{"formula": "α-Al₂O₃", "case": "Cl replacing O paired with Si replacing Al, charge -1, spin 1/2, about C1 symmetry, nucleus: O with 3 Al at 1.82 to 1.88 Å and 1 Si at 2.03 Å, 2.03 Å from the atom with the most spin", "xc": "DD-PBE0 on HSE06 geometries", "¹⁷O isotropic hyperfine coupling constant [MHz]": -42.7, "A_dip(¹⁷O) (A∥ = A_iso + 2A_dip) [MHz]": -8.65, "CQ(¹⁷O) [MHz]": -2.11, "Voronoi atomic spin population ρ [electrons]": 0.058}
{"formula": "baddeleyite (ZrO₂)", "case": "Tc replacing Zr, charge +2, spin 1/2, about C1 symmetry, nucleus: O with 1 Tc at 1.98 Å and 2 Zr at 2.12 to 2.13 Å, 1.98 Å from the atom with the most spin", "xc": "HSE06", "¹⁷O isotropic hyperfine coupling constant [MHz]": -0.23, "A_dip(¹⁷O) (A∥ = A_iso + 2A_dip) [MHz]": -4.58, "CQ(¹⁷O) [MHz]": -5.19, "asymmetry parameter of the electric-field-gradient (EFG) tensor": 0.30, "Voronoi atomic spin population ρ [electrons]": 0.011, "p-orbital spin population in the atom's PAW sphere [electrons]": 0.001}
{"formula": "monoclinic HfO₂", "case": "C replacing O paired with Sc replacing Hf, charge 0, spin 1/2, on the O site with 3 Hf at a mean 2.08 Å, about C1 symmetry, nucleus: O with 1 C at 1.39 Å, 1 Sc at 2.11 Å and 2 Hf at 2.23 to 2.73 Å, 1.39 Å from the atom with the most spin", "xc": "HSE06", "¹⁷O isotropic hyperfine coupling constant [MHz]": -13.4, "A_dip(¹⁷O) (A∥ = A_iso + 2A_dip) [MHz]": -18.5, "CQ(¹⁷O) [MHz]": -8.06, "asymmetry parameter of the electric-field-gradient (EFG) tensor": 0.48, "Voronoi atomic spin population ρ [electrons]": 0.111, "s contribution to the site's PAW-sphere spin magnetisation [electrons]": 0.002}